Formula; Space group; Case; Theory; Remark; Result
B4NP2As; Cm; (010) facet, film thickness 4.6 Å; r2SCAN; -; specific surface energy 1.07 J/m²
NiRuSi; P3m1; Mn on the Ni site (next to 3 Ni, 6 Ru and 5 Si), 1 out of 12; r2SCAN; -; "electronic DOS in a window of about ±0.4 eV centered on the Fermi energy 0.540 states/eV per atom; electron spin polarization in an energy window around EF 0.21 %; cell spin magnetic moment 3.109 μ_B; highest spin moment of any atom 3.269 μ_B"
PtHf6Se2; P-62m; (10-10) facet, film thickness 6.4 Å; SCAN+rVV10; -; work function φ 3.89 eV
SnCu2Cl6; R3; isolated sheet, N = 2 layers; r2SCAN+rVV10; doubtful; IP 5.98 eV
RuTaTi4; C2/m; (010) facet, film thickness 11.1 Å; PBEsol; -; electronic DOS in a window of about ±0.2 eV centered on the Fermi energy 1.307 states/eV per atom
Zn3AuMg2; R-3m; Cd on the Mg site, 1 out of 8; LDA; doubtful: it includes the strain energy of another functional's geometry; ΔE_sub 0.52 eV
BiPtYb; F-43m; Pd on the Pt site, 1 out of 16; HSE06; -; electronic DOS in a window of about ±0.4 eV centered on the Fermi energy 1.186 states/eV per atom
Ba4SSe3; R-3m; -; PET-MAD-S 1.6 (machine-learned potential); -; formation enthalpy -2.43 eV/atom